wurtzite AlN with 2.08% Si on the cation sublattice and 2.08% C on the anion sublattice, cell and ions relaxed to zero stress, single Al47SiCN47 SQS cell by r2SCAN+rVV10 => mean bond length of C 1.880 Å